hydroxylated bixbyite Y2O3(111), with 3.1 bridging OH per nm²
functional: r²SCAN ΔSCF on r²SCAN+rVV10 geometries
remark: its lab check passed, but had no case like this; its calibration, in a metal, may not carry over
core-level Y 3d5/2 binding energy (interior line, about 4 Å deep, from the vacuum level, calibrated to one measured line): 159.92 eV